{"formula": "Y-Ag-In compound YAgIn", "sg": "P-62m", "xc": "r2SCAN meta-GGA", "optical reflectivity R at 450 nm [%]": 46, "optical reflectivity R at 550 nm [%]": 49, "optical reflectivity R at 633 nm [%]": 56, "optical reflectivity R at 650 nm [%]": 55}
{"formula": "strontium ruthenium boride SrRu4B4", "sg": "P42/n", "xc": "r2SCAN meta-GGA", "optical reflectivity R at 450 nm [%]": 48, "optical reflectivity R at 550 nm [%]": 49, "optical reflectivity R at 633 nm [%]": 48, "optical reflectivity R at 650 nm [%]": 48}
{"formula": "Ti-Ni-Pt compound Ti2Ni9Pt", "sg": "P4/mmm", "xc": "r2SCAN meta-GGA", "optical reflectivity R at 450 nm [%]": 67, "optical reflectivity R at 550 nm [%]": 63, "optical reflectivity R at 633 nm [%]": 61, "optical reflectivity R at 650 nm [%]": 61}
{"formula": "Fe-Mn-Ga compound Fe2MnGa", "sg": "I4/mmm", "xc": "r2SCAN meta-GGA", "optical reflectivity R at 450 nm [%]": 55, "optical reflectivity R at 550 nm [%]": 55, "optical reflectivity R at 633 nm [%]": 59, "optical reflectivity R at 650 nm [%]": 58}
{"formula": "La-Rh-In compound La2RhIn", "sg": "Cmcm", "xc": "r2SCAN meta-GGA", "optical reflectivity R at 450 nm [%]": 46, "optical reflectivity R at 550 nm [%]": 47, "optical reflectivity R at 633 nm [%]": 48, "optical reflectivity R at 650 nm [%]": 48}
{"formula": "Hf9In2Ga", "sg": "P4/mmm", "xc": "r2SCAN meta-GGA", "optical reflectivity R at 450 nm [%]": 53, "optical reflectivity R at 550 nm [%]": 57, "optical reflectivity R at 633 nm [%]": 65, "optical reflectivity R at 650 nm [%]": 65}
{"formula": "BaAu2Al3", "sg": "C2/m", "xc": "r2SCAN meta-GGA", "optical reflectivity R at 450 nm [%]": 57, "optical reflectivity R at 550 nm [%]": 58, "optical reflectivity R at 633 nm [%]": 63, "optical reflectivity R at 650 nm [%]": 64}
{"formula": "calcium platinum gallium silicide Ca2Pt4Ga3Si", "sg": "P-4m2", "xc": "r2SCAN meta-GGA", "optical reflectivity R at 450 nm [%]": 58, "optical reflectivity R at 550 nm [%]": 66, "optical reflectivity R at 633 nm [%]": 67, "optical reflectivity R at 650 nm [%]": 67}
{"formula": "Sr2Zn4Ge3Bi", "sg": "P-4m2", "xc": "r2SCAN meta-GGA", "optical reflectivity R at 450 nm [%]": 57, "optical reflectivity R at 550 nm [%]": 51, "optical reflectivity R at 633 nm [%]": 51, "optical reflectivity R at 650 nm [%]": 50}
{"formula": "Y-Ga-Sn compound Y4Ga12Sn", "sg": "Im-3m", "xc": "r2SCAN meta-GGA", "optical reflectivity R at 450 nm [%]": 66, "optical reflectivity R at 550 nm [%]": 71, "optical reflectivity R at 633 nm [%]": 71, "optical reflectivity R at 650 nm [%]": 71}
{"formula": "Ba2Au7Bi", "sg": "P-4m2", "xc": "r2SCAN meta-GGA", "optical reflectivity R at 450 nm [%]": 44, "optical reflectivity R at 550 nm [%]": 51, "optical reflectivity R at 633 nm [%]": 57, "optical reflectivity R at 650 nm [%]": 59}
{"formula": "Y-Au-Ga compound Y2Au3Ga2", "sg": "C2/m", "xc": "r2SCAN meta-GGA", "optical reflectivity R at 450 nm [%]": 53, "optical reflectivity R at 550 nm [%]": 57, "optical reflectivity R at 633 nm [%]": 58, "optical reflectivity R at 650 nm [%]": 59}